r2SCAN meta-GGA run on amorphous 30.7Al2O3–45.8SiO2–14.4TiO2–9.2BaO (mol%) (remark: a learned potential made the glass) finished: static relative permittivity = 7.64